ordered Sn1.75Si0.25GeC in Cm by r2SCAN meta-GGA -> average distance from Si to its 2 nearest neighbors 1.928 Å, average distance from Sn to its 2 nearest neighbors 2.254 Å